First-principles data

| compound | symmetry | system | experiment | theory | result |
|---|---|---|---|---|---|
| (100) Ge<sub>2</sub>MoO<sub>6</sub> surface | C2/m | - | - | r2SCAN+rVV10 | surface energy 1.43 J/m² |
| rock salt manganese monoxide | Fm-3m | - | density = 5.4 g/cm³ (298 K), cohesive energy = 915.1 kJ/mol (enthalpy of atomisation at 298 K) | r2SCAN+rVV10 | D<sub>calc</sub> 5.53 g/cm3; energy of cohesion 5.07 eV atom⁻¹ |
| Mn<sub>2</sub>FeCoAl<sub>4</sub> | C2/m | - | - | r2SCAN meta-GGA | mean atomic volume 12.8 Å3/atom |
| Y<sub>2</sub>Cu<sub>2</sub>O<sub>5</sub> | Pna2<sub>1</sub> | - | - | r2SCAN+U | D<sub>calc</sub> 5.42 g/cm3; signed distance to the hull of all other phases (positive above) 20 meV/atom |
| BaSrTeSe | R3m | - | - | r2SCAN+rVV10 | net magnetic moment μ 0.00 Bohr magnetons per atom |
| x-C2S | P2<sub>1</sub>/c | - | Ca2SiO4 (phase not stated): Young's modulus = 140 GPa | r2SCAN meta-GGA | shear elastic modulus 27 GPa; tensile modulus 73 GPa |
| CsPt2Se3 | R-3m | - | - | r2SCAN+rVV10 | formation energy from the elements -0.76 eV atom⁻¹ |
| Li<sub>15</sub>CuNi<sub>4</sub>(PO<sub>4</sub>)<sub>8</sub> | P1 | - | - | r2SCAN+U | calculated min. direct gap 2.00 eV |
| La<sub>8</sub>RhTi<sub>7</sub>Nb<sub>7</sub>MoO<sub>48</sub> | P1 | - | - | r2SCANh | net magnetic moment μ 0.00 Bohr magnetons per atom |
| NbPd<sub>3</sub> | P6<sub>3</sub>/mmc | - | - | r2SCAN meta-GGA | D<sub>calc</sub> 11.18 g/cm3; signed distance to the hull of all other phases (positive above) 30 meV/atom; energy of cohesion 5.10 eV atom⁻¹; DOS at the Fermi level 0.56 per eV per atom |
| In<sub>3</sub>O<sub>2</sub>(OH)<sub>4</sub>F | P2<sub>1</sub> | - | - | HSE06+D3 | formation energy from the elements -1.49 eV atom⁻¹ |
| Sc<sub>4</sub>As<sub>3</sub>Se | P-3m1 | - | - | r2SCAN meta-GGA | bulk modulus K 89 GPa |
| (210) TiCuSi surface | Pnma | - | - | r2SCAN meta-GGA | vacuum work function 4.58 eV |
| calcium ferrite-type CaAl<sub>2</sub>O<sub>4</sub> | - | ion: Cu, by: interstitial, directions: 1 | - | r2SCAN (on a learned potential's structures, which DFT didn't relax again where its forces were small, with any size correction from that potential's own relaxations) | migration energy E<sub>m</sub> of Cu_i along the easiest route 0.26 eV |
| reidite (zirconium orthosilicate) | - | Ag in an interstitial position (Ag<sub>i</sub>) | - | the study of a defect (r2SCAN, against HSE06's band edges) | defect formation enthalpy at mid-gap E<sub>F</sub> under the growth conditions most favourable to the defect 6.86 eV; formation energy of interstitial Ag at mid-gap, referenced to elemental Ag 6.86 eV |
| (010) silver(I) molybdate surface | Pnma | slab: large | - | the study of adsorption in HSE06+D4 (starting from r2SCAN+rVV10's structures) | ΔE<sub>ads</sub>(H<sub>2</sub>O) at the HSE06-D4 level -0.63 eV |